Computed values

compound & symmetry & case & method & remark & result & observed \\
\hline
orthorhombic strontium stannate & Pnma & - & DFT-HSE06 & - & calculated band gap 3.53 eV & optical gap = 3.88 eV (298 K, direct allowed, undoped sample, UV-visible absorption) \\
Ba3SiO & Pnma & - & DFT-HSE06 & - & calculated direct band gap 0.67 eV & - \\
monoclinic Hf$_{3}$C$_{2}$O (310) & C2/m & - & DFT-PBEsol & - & WF 2.74 eV & - \\
monoclinic Ti$_{3}$GeO$_{8}$ & P2/m & - & r2SCANh & without LO-TO splitting & ω$_{max}$(Γ) 845 cm⁻¹ & - \\
AgBiTe2 & R-3m & - & r2SCAN+rVV10 & - & current spin polarisation (positive for majority spin) 0.00 %; RMS Fermi velocity v$_{F}$,rms 2.86 10⁵ m/s; lowest Drude plasma frequency in any crystal direction 0.38 eV; ρλ along the best axis 917.8 10⁻¹⁶ Ω m²; a-axis plasma frequency 0.38 eV; ω$_{p}$,b 0.38 eV & - \\
tetragonal Cu$_{2}$InAlS$_{4}$ & I$\bar{4}$ & temperature: 600, bands: hse06, doping: 19 & r2SCAN's bands fitted to HSE06's (with spin-orbit coupling) & - & band gap E$_{g}$ used in the calculation (HSE06 including spin–orbit interaction, overlap counted as negative) 2.06 eV & - \\
monoclinic Na$_{4}$Sc$_{3}$InSi$_{8}$O$_{24}$ & P2 & - & DFT-r2SCAN & - & ΔH$_{f}$ -3.03 eV atom⁻¹ & - \\
Ca3MgO & Pm-3m & - & phonons alone in r2SCAN, at 300 K & - & electron mean free path λ at 300 K (r2SCAN, with any SOC correction) 11.2 nm; resistivity due to phonon scattering at 300 K, calculated with the r2SCAN functional and any correction for spin-orbit interaction 16.45 μΩ cm & - \\